formula; space group; functional; remark; result
Ti5Ta; P-62m; HSEsol+SOC; -; density of electronic states g(E) within roughly 0.2 eV on either side of the Fermi level 0.949 states/eV per atom
Hf3Si; Pm-3m, cubic; MS-B86bl; doubtful; density of electronic states g(E) within roughly 0.2 eV on either side of the Fermi level 0.793 states/eV per atom
ScNbW4; F-43m; HSE06 hybrid DFT; -; density of electronic states g(E) within roughly 0.2 eV on either side of the Fermi level 0.278 states/eV per atom
ScPt2In; I-4m2, tetragonal; GGA-PBEsol; -; "density of electronic states g(E) within roughly 0.2 eV on either side of the Fermi level 0.347 states/eV per atom; average band velocity magnitude at EF 6.205 10⁵ m/s; VRH shear modulus G 49.29 GPa; E_VRH 134.4 GPa; single-crystal elastic constant C11 220.8 GPa; single-crystal elastic constant C12 162.8 GPa"